Simulation summary

r2SCAN+rVV10 run on LiSn3 (I4/mmm), (1 0 2) face finished: E_surf = 0.52 J/m^2
DFT-LDA run on Sc2Au (Pnma), (0 1 2) face finished: E_surf = 1.65 J/m^2